Computed values

| crystal | symmetry | method | shear modulus μ [GPa] | elastic modulus (E) [GPa] |
|---|---|---|---|---|
| Y3CdO | Pm-3m | r2SCAN+rVV10 | 62 | 150 |
| FeB-type CuEu | - | r²SCAN | 18 | 46 |
| B2BaSe6 | #64 | r²SCAN | 12 | 31 |
| AgPmSb2 | #129 | r2SCAN+rVV10 | 37 | 95 |